First-principles data

## (10-10) surface of AlN with one NH2 group bonded to each outermost aluminum and one hydrogen atom to each outermost nitrogen, band of the symmetric N-H stretch of NH2 bonded to Hf (2 modes per cell) at the reacting site before the step N-H* + N-Hf(NH2)3* → (N)2Hf(NH2)2* + NH3 (earlier: HfCl4 binds at N-H and loses Cl as HCl, then NH3 replaces the grafted group's Cl with NH2, releasing HCl (three times)), in-plane cell area of 0.9 nm²
rev-vdW-DF2 results
mean internuclear distance r of the bonds taking part in the stretch: 1.022 angstrom

## freestanding (001)-oriented Hf0.5Zr0.5O2 thin film 6 cation layers thick, cut from the ferroelectric orthorhombic Pca2_1 phase, polar axis c, Hf and Zr in alternate planes, 1×2 cell, with 2 × (OH⁻ added on the positive face and H⁺ added on the negative face), doped with 1 Ce for Hf per 53 Å² cell, dopants in the middle layers
r2SCAN+rVV10 results
remark: not checked against measurements
dopant solution energy per Ce atom, fluorite CeO2 consumed and monoclinic HfO2 released: 0.518 eV per Ce

## one NH3 molecule on free-standing monolayer h-BN with a 13-atom hole of the three rings about one B, singly H-terminated at all 9 rim atoms, noncovalently adsorbed
r2SCAN+rVV10 results
largest N-H bond length in the molecule: 1.017 angstrom
maximum atomic displacement in the sheet: 0.85 angstrom
magnetic moment from the integrated net spin density: 0.00 Bohr magnetons

## ZrSiO4 (space group I41/amd), vacancy of Si, net spin 0 μB at charge -2 and 1 μB at charge -3, in a metastable form at charge -2
DD-r2SCAN results
remark: one charge is never the lowest (negative U)
configuration-coordinate difference ΔQ between the q = -2 and q = -3 equilibrium geometries: 6.46 amu^½ Å
largest atomic displacement between the -2 and -3 charge states: 1.21 angstrom

## zinc-blende phase of Al0.75Sc0.25N in which beryllium substitutes for 8.33% of the cations and oxygen for 8.33% of the anions, cell and ions relaxed to zero stress, single Al32Sc12Be4N44O4 SQS cell
r2SCAN+rVV10 results
effective coordination number of N: 3.8
average first-shell bond length of N: 1.913 angstrom
effective coordination number of O: 2.9
average first-shell bond length of O: 1.857 angstrom

## H-terminated Si0.5Ge0.5(100)-(2×1) with one H per dimer atom, etch step (*Ge)2(*GeH)SiF + HF(g) + H2O(g) → (*Ge)(*GeH)SiF2 + *GeH + H2O(g) (HF breaking the Si-Ge back bond, with H2O as the proton's relay), at the Si atom initially bonded to one F (1.61 Å) and three Ge (2.38, 2.39, 2.45 Å), 2.39 Å bond cleaved, 1.22 nm² surface cell
r2SCAN+rVV10 results
remark: this method missed its lab check on barriers; a higher saddle may lie on the way; one random arrangement of the alloy; the saddle covers only a later part of the step
forward barrier from the adsorbed state: 0.99 eV
transition state energy ETS referenced to the free reactants: 0.04 eV

## monoclinic hafnium(IV) oxide (space group P2_1/c), (Cu_i + Si_Hf) complex, charge 0, spin 1/2, about C1 symmetry, nucleus: O with 1 Cu at 2.08 Å and 3 Hf at 2.11 to 2.17 Å, 2.08 Å from the atom with the most spin
PBEsol on HSE06 geometries results
¹⁷O hyperfine coupling (Axx + Ayy + Azz)/3: -48.5 MHz
¹⁷O anisotropic hfi parameter (A∥ − a)/2: -7.65 MHz
local spin population from Voronoi analysis: 0.056 electrons

## (La, Li) co-doped BaZrO3 perovskite (1 La and 1 Li on Ba sites per 8 f.u.), lowest-energy ordering sampled, stress-free Pm structure, pseudocubic axes labeled so that a ≤ b ≤ c
r2SCAN+rVV10 results
remark: not checked against measurements; the cell is polar, so this may be a frozen ferroelectric's response; includes local shifts around the defects
P_ion (formal charges): 6.8 μC cm⁻²